DFT results

[r2SCAN meta-GGA] Br2F12Pb7 (P-6): average electronic dielectric constant = 3.86
[r2SCAN meta-GGA] η-Ni3Ti (P63/mmc): superconducting transition temperature for μ* = 0.10 = 0.00 K, superconducting transition temperature for μ* = 0.16 = 0.00 K
[r2SCAN meta-GGA] CoZr2 (I4/mcm): average on-site force constant of Zr = 111 N/m, average on-site force constant of Co = 92 N/m
[r2SCAN meta-GGA] Ca2O4Pd (Pbam), evaluated at temperature T = 600 K: third-order force as a percentage of the second-order force for classical thermal displacements = 22, percentage contribution of four-phonon processes to the scattering of heat-carrying phonons = 13, coherence contribution to lattice thermal conductivity in percent = 6
[r²SCAN and r²SCAN+rVV10] As2BiS4 (P1): maximum Pockels coefficient r_max = 17.9 pm/V, maximum electro-optic figure of merit n³r = 563 pm/V, max. EO figure of merit n³r/ε_r (ε_r parallel to the field) = 21.1 pm/V
[r2SCAN meta-GGA] MgSeO4 (magnesium selenate) (Cmcm): frequency of the strongest IR mode = 799 cm⁻¹, intensity of the strongest infrared line = 586 km/mol, summed IR intensity ΣI_IR = 2868 km/mol, highest infrared-active longitudinal optical mode frequency = 993 cm⁻¹
[r2SCAN meta-GGA] AsB3O6 (C2): average volume per atom = 10.7 A^3/atom
[r²SCAN + SOC] AgBiCa (P63mc) (remark: The undoped crystal's own electrons and holes change the coefficient by 10 μV/K or more up to 10²⁰ per cm³ at 300 K, up to 10²⁰ at 600 K and up to 10²⁰ at 900 K, and the second set's often at heavier doping and lower temperature too. Those values, of which some even have their sign reversed, hang on the overlap, and on giving electrons and holes the same relaxation time. r2SCAN can close a real gap. HSE06 gives these bands no gap): undoped a-axis Seebeck coefficient at 300 K = -54 uV/K, undoped a-axis Seebeck coefficient at 600 K = -77 uV/K, undoped a-axis Seebeck coefficient at 900 K = -89 uV/K, intrinsic Seebeck coefficient along the c axis at 300 K = -11 uV/K, intrinsic Seebeck coefficient along the c axis at 600 K = -7 uV/K, intrinsic Seebeck coefficient along the c axis at 900 K = -7 uV/K
[r2SCAN meta-GGA] TeSO4 (Cc): frequency of the strongest IR mode = 596 cm⁻¹, intensity of the strongest infrared line = 1109 km/mol, summed IR intensity ΣI_IR = 6771 km/mol, highest infrared-active longitudinal optical mode frequency = 1086 cm⁻¹
[r²SCAN + SOC] AgGa5S4Se4 (P-42m), conduction electrons (remark: The undoped crystal's own electrons and holes change the coefficient by 10 μV/K or more up to 10¹⁸ per cm³ at 900 K, and the second set's often at heavier doping and lower temperature too. Those values hang on the gap, and on giving electrons and holes the same relaxation time. r2SCAN usually makes a gap too narrow. HSE06 gives these bands a gap of 1.49 eV): thermoelectric power at 900 K and a carrier density of 1e+18 cm⁻³ = -458 uV/K, thermoelectric power at 900 K and a carrier density of 1e+19 cm⁻³ = -292 uV/K, thermoelectric power at 900 K and a carrier density of 1e+20 cm⁻³ = -158 uV/K
[PBEsol + SOC] Al3Ge2PtSc3 (P-62m): Drude plasma frequency in the a direction = 3.2 eV, c-axis plasma frequency = 2.6 eV
[r²SCAN + SOC] B3InO9Sr3 (R-3), conduction electrons: maximum power factor per unit relaxation time (PF/τ) at 300 K = 3.1 ×10¹⁰ W/(m K² s), maximum power factor per unit relaxation time (PF/τ) at 600 K = 8.4 ×10¹⁰ W/(m K² s), maximum power factor per unit relaxation time (PF/τ) at 900 K = 14 ×10¹⁰ W/(m K² s)